DFT results

formula & theory & density of states within about 0.4 eV of the Fermi level [states/eV per atom] \\
\hline
gamma''-NbNi$_3$ & r²SCAN & 0.489 \\